Computed values

Crystal; System; Functional; Remark; E_seg at the most stable site (reference: most stable site in bulk Ru, negative = bound) [eV]
Si at the symmetric tilt GB in hcp Ru with boundary plane (10-12) and tilt axis [1-210]; solute coverage 1.46 atoms/nm²; RPBE; the same calculation in r2SCAN missed its lab check; -1.00